compound  system  functional  remark  vacuum work function [eV]
ReSSe  free-standing 2D crystal  PBEsol  doubtful  4.17
ReMo2S3Se3  free-standing 2D crystal, -0.75% biaxial strain in its plane  LDA+SOC  doubtful  4.35
indium(III) telluride  free-standing 2D crystal  HSE06  doubtful: this k-mesh is coarse for a metal  5.71
ReMoTe4  free-standing 2D crystal  r2SCAN  -  4.54
niobium disulfide  free-standing 2D crystal, +3% uniaxial strain in its plane, at right angles to a shortest lattice vector, other dimensions held  LDA  -  6.43
SnTiS2Se2  free-standing 2D crystal  LDA  doubtful  6.05
iodine  free-standing 2D crystal  HSE06  doubtful: this k-mesh is coarse for a metal  6.03
TiSSe  sheet  PBE  -  5.44
cupric oxide  free-standing 2D crystal, on the lattice of SnO  MS2  -  4.51
Ti4S4Te3Se  free-standing 2D crystal, +2.4% biaxial strain in its plane  LDA  -  5.05
Hf3S2Se2Te2  free-standing 2D crystal, -0.5% biaxial strain in its plane  r2SCAN  -  4.86
WTaS4  free-standing 2D crystal, +3% biaxial strain in its plane  PBEsol  -  5.97
FeRuCSe  free-standing 2D crystal  PBEsol  -  4.71
ordered VSe1.5Te0.5  free-standing 2D crystal, -1.2% biaxial strain in its plane  PBE  doubtful  4.92
TaNbMo2Se8  sheet, +1.5% uniaxial strain in its plane, at right angles to a shortest lattice vector  PBE  -  5.46
SnZrSe4  free-standing 2D crystal  WC  -  5.92
WTaS2Se2  free-standing 2D crystal  PBE  doubtful  5.68
VSSe  free-standing 2D crystal  PBEsol  doubtful  4.95
InAsS4  free-standing 2D crystal, +1% biaxial strain in its plane  PBE+D3  -  6.21
HfVS4  sheet  PBE  doubtful  5.64
Mo2W2STe7  free-standing 2D crystal, +0.75% biaxial strain in its plane  LDA  doubtful  4.71
Bi2CuS4  free-standing 2D crystal, on the lattice of MnBi2S4  r2SCAN  -  5.91
Nb3S4Se2  free-standing 2D crystal  PBE  doubtful  5.73
niobium diselenide  free-standing 2D crystal, -0.5% biaxial strain in its plane  LDA  -  5.80